Calculated properties

Calculations on BaPtSb (P-6m2) with GGA-PBEsol yield a lattice constant a of 4.537 Å, a density of 8.736 g cm⁻³ and a mean nearest-neighbour distance of 2.935 Å. When it is measured, a = 4.535, c = 4.884 Å (ordered AlB2 type).